DFT results

rev-vdW-DF2 run on Co(CH3CH(CH3)NC(CH2)NCH(CH3)CH3)(iPr-amd) adsorbed on Co/Si-terminated CoSi2(110), iPr-amd: N,N'-diisopropylacetamidinate finished: shortest bond from adsorbate Co to surface Si = 2.25 Å, shortest bond from adsorbate Co to surface Co = 2.45 Å, shortest bond from adsorbate C to surface Si = 1.96 Å, shortest bond from adsorbate N to surface Co = 1.99 Å, longest C-C bond length within the adsorbate = 1.54 Å, longest C-N bond length within the adsorbate = 1.51 Å